Calculated properties

formula, space group, system, method, result
MgBe₂S₃, Cc, -, GGA-PBEsol, highest Gamma-point phonon wavenumber of the calculated cell 564.7 cm⁻¹
bismuth oxyselenide (Bi₂O₂Se), Immm, at the lattice parameters of Bi₂O₂S, r²SCAN, highest Gamma-point phonon wavenumber of the calculated cell 523.0 cm⁻¹
CaC₂N₂SeS, P-1, -, HSE, highest Gamma-point phonon wavenumber of the calculated cell 2123 cm⁻¹
Mg₃STe₂, Imm2, -, PET-OMat-S+D3(BJ) (machine-learned potential), highest Gamma-point phonon wavenumber of the calculated cell 339.0 cm⁻¹
spinel CdIn2O4, Fd-3m, -, r²SCAN, highest Gamma-point phonon wavenumber of the calculated cell 601.8 cm⁻¹
SnSiS₂Te₂, P2₁, -, r²SCAN+D3(BJ), highest Gamma-point phonon wavenumber of the calculated cell 525.8 cm⁻¹; ΔE_mix vs. P21/c SiSTe and P21/c SnSTe -0.275 meV atom⁻¹
ordered Sr₀.₅Ca₁.₅As, Immm, -, PET-OMat-S (machine-learned potential), highest Gamma-point phonon wavenumber of the calculated cell 218.0 cm⁻¹; ΔE_mix vs. I4/mmm Sr₂As and I4/mmm Ca₂As 53.59 meV atom⁻¹
MnFe₂Al₃, Cmmm, at the lattice parameters of MnFe₂Ga₃, MACE-MPA-0 (machine-learned potential), highest Gamma-point phonon wavenumber of the calculated cell 299.7 cm⁻¹
Rb2InBiBrCl5, P1, -, HSE, highest Gamma-point phonon wavenumber of the calculated cell 235.4 cm⁻¹; ΔE_mix vs. R3 Rb₂InBiCl₆ and R3 Rb₂InBiBr₆ -0.395 meV atom⁻¹
Cs₃Ag₂I, P4/mmm, -, r²SCAN, highest Gamma-point phonon wavenumber of the calculated cell 71.39 cm⁻¹
Pd₂CuZn, Cmmm, -, MACE-MPA-0 (machine-learned potential), highest Gamma-point phonon wavenumber of the calculated cell 204.8 cm⁻¹
Cs3HF2, P-3m1, -, GGA-PBEsol, highest Gamma-point phonon wavenumber of the calculated cell 680.5 cm⁻¹